Computed values

* LiNbNiZn in F-43m: PBE formation enthalpy -0.14 eV atom⁻¹
* Ca(OCN)2 in C2/m: r2SCAN+rVV10 wavenumber of the softest optical phonon 120 cm^-1, top of the phonon spectrum at Γ with the LO–TO correction applied 2365 cm^-1, summed width of the hyperbolic frequency windows 339 cm^-1